Calculations on interstitial H near the interface of Al2O3 on Al0.25Ga0.75N(0001) (5.0 Å into the amorphous Al2O3 from interface 1, the Ga face, (0001), of Al0.25Ga0.75N against Al2O3, bonded to 1 O at charge +1, bonded to 2 Al at charge -1, Fermi level at the VBM of Al0.25Ga0.75N, against H2 molecules) with r2SCAN meta-GGA (remark: one site in one model; its depth differs with its charge; not checked against measurements) yield a formation energy (charge -1) of 3.12 eV.
With HISS, we obtain for F at an interstitial site in amorphous In-Ga-Zn oxide (In:Ga:Zn = 1:1:2 at. ratio) (fluoride when the charge is -1, F bridging Zn, In and In at 2.19, 2.24 and 2.24 Å respectively, Fermi level at the CB minimum, chemical potential set by ½F$_2$) (remark: a learned potential made the glass; not checked against measurements; one site in one model) a formation energy (charge -1) of -3.69 eV.
With r2SCAN+rVV10//rev-vdW-DF2, we obtain for Mo(cyclo[CCHCHCHCHCH])(C6H6) adsorbed on Mo(110) (remark: the same calculation in rev-vdW-DF2 missed its lab check) a formation energy (against Mo(s), CH4(g) and H2(g)) of 10.69 eV.
Calculations on CH$_2$CCHC on the Sc/Si-terminated ScSi(010) surface (c < a < b setting) with RPBE//rev-vdW-DF2 (remark: the same calculation in rev-vdW-DF2 missed its lab check) yield a formation energy (against CH4(g) and H2(g)) of 6.00 eV.
Calculations on the Al(CH$_3$)$_2$ClI adsorbate on the Al termination of θ-CuAl$_2$(001) with an existing chlorine adlayer of 8.2 atoms nm⁻² (1.46 nm² of surface per periodic cell) with RPBE//rev-vdW-DF2 (remark: the same calculation in rev-vdW-DF2 missed its lab check on clean surfaces; the surface itself rearranges; the layer rearranges into a higher form than its reference, and a lower one may exist) yield a formation energy (against Al(s), CH4(g), HCl(g), HI(g) and H2(g)) of 0.71 eV and a change in adsorption energy from the clean surface (positive if weaker) of 2.36 eV.
With HSE06 (relaxed in HSE06), we obtain for an intact H$_2$ molecule in the interstitial space of amorphous In–Ga–Zn oxide (In/Ga/Zn = 1/2/1) (void-adjacent site average, E$_F$ = E$_{CBM}$, vs. H$_2$(g)) (remark: a learned potential made the glass; not checked against measurements) a formation energy (charge 0, where H2 stays whole) of 0.21 eV.
Calculations on a Si vacancy near the interface of Si3N4 on Si(001) (3.8 Å into the Si from interface 2, at a site bonded to 4 Si, Fermi level at the VBM of Si, against Si) with HISS (remark: one site in one model; a nearby site is lower; a lower state of another sort isn't counted; includes a wider rearrangement of the stack; not converged with the cell's size; not checked against measurements) yield a formation energy (charge +2) of 3.69 eV.
Calculations on CH3N adsorbed on Ru(0001) with RPBE//rev-vdW-DF2 (remark: the same calculation in rev-vdW-DF2 missed its lab check) yield a formation energy (against CH4(g), NH3(g) and H2(g)) of 0.70 eV.
Calculations on amorphous gallium zinc oxide (Ga:Zn = 1:2 in atomic ratio) with interstitial oxygen (site of a peroxide dumbbell at defect charge 0, one O lying 1.89 Å from Ga and 1.98 Å from Zn, its partner 1.96 and 1.98 Å from two Zn atoms, Fermi level at E$_C$, half of one O$_2$ molecule as reference) with HISS (remark: a learned potential made the glass; not checked against measurements, and a related check on crystals missed; one site in one model) yield a formation energy (charge 0) of 0.57 eV and a formation energy (charge -2) of -2.76 eV.
Calculations on Ni(CH3N(CH3)CH2CHN(CH3)CH3) adsorbed on Ni/Si-terminated NiSi(010) (axes b < a < c) with optB88-vdW//rev-vdW-DF2 (remark: the same calculation in rev-vdW-DF2 missed its lab check) yield a formation energy (against Ni(s), CH4(g), NH3(g) and H2(g)) of 3.82 eV.
With HSE06 hybrid DFT, we obtain for substitutional Cl at the O site in a-InGaZnO with In:Ga:Zn = 1:1:4 (averaged over sites, Fermi level at E$_C$, chemical potentials from ½Cl$_2$ and ½O$_2$) (remark: a learned potential made the glass; not checked against measurements; some of its traps are shallow in r2SCAN, and may ionise in a larger cell) a formation energy (charge -1) of 2.81 eV.
With r2SCAN meta-GGA, we obtain for an O vacancy near the interface of Al2O3 on GaN(0001) (1.7 Å into the amorphous Al2O3 from interface 2, the N face, (000-1), of GaN against Al2O3, at a site bonded to 3 Al, Fermi level at the VBM of GaN, against O2 molecules) (remark: one site in one model; the defect moves or rebonds away from this site; not checked against measurements) a formation energy (charge 0) of 6.27 eV.